LDA predicts that TiVC2 (space group R3m) (remark: doubtful: it includes the strain energy of another functional's geometry) has an E_f of -0.52 eV atom⁻¹. r2SCAN gives Hf4TaW3Si4 (space group I-42m) an E_f of -0.58 eV atom⁻¹.